Simulation summary

formula	symmetry	case	method	S at carrier concentration 1e+18 cm⁻³ and T = 300 K [uV/K]	S at carrier concentration 1e+19 cm⁻³ and T = 300 K [uV/K]	S at carrier concentration 1e+20 cm⁻³ and T = 300 K [uV/K]
CdZn4Te4S	Imm2	n-type carriers	r2SCAN + spin-orbit coupling	-231	-81	-26